Simulation summary

DFT-PBEsol gives trigonal Li$_{2}$Ta$_{2}$SeTe$_{3}$ (space group P3m1) (at 4 GPa) a C33 of 113.2 GPa, a C44 of 52.41 GPa, a polycrystalline Poisson's ratio ν (Hill average) of 0.244, a longitudinal sound velocity v$_{l}$ (polycrystalline) of 4.076 km s⁻¹, a polycrystalline transverse sound velocity of 2.372 km s⁻¹ and a θ$_{D}$ from the mean sound velocity of 290.1 K. DFT-r2SCAN gives FeAlGe (space group P4/nmm) a C33 of 309.6 GPa, a C44 of 73.55 GPa, a polycrystalline Poisson's ratio ν (Hill average) of 0.246, a longitudinal sound velocity v$_{l}$ (polycrystalline) of 6.568 km s⁻¹, a polycrystalline transverse sound velocity of 3.813 km s⁻¹ and a θ$_{D}$ from the mean sound velocity of 521.6 K.